DFT results

DFT (r2SCAN) predicts that the Σ5 (210)[001] symmetric tilt GB in CsCl-type RuAl with Mo on Al sites (solute coverage 0.84 atoms/nm²) (remark: not checked against measurements; the solute's site lies off the boundary plane) has a minimum E_seg with respect to an equivalent bulk RuAl site (negative if bound) of -0.01 eV.